Simulation summary

r²SCAN+U predicts that monoclinic Na2MnSiO4 (space group Pc) has a bulk modulus B_0 of 79 GPa.